Simulation summary

r2SCAN+SOC predicts that monoclinic Cd4SSe2Te in Pc, No. 7 (remark: doubtful: it includes the strain energy of another functional's geometry) has a mixing enthalpy with respect to Pmn21 Cd4SSe3 and Pmn21 Cd4STe3 of 5.394 meV per atom.
vdW-DF-C09 predicts that triclinic Cd8S2Se3Te3 in P1, No. 1 has a mixing enthalpy with respect to Pmn21 Cd4SSe3 and Pmn21 Cd4STe3 of 4.042 meV per atom.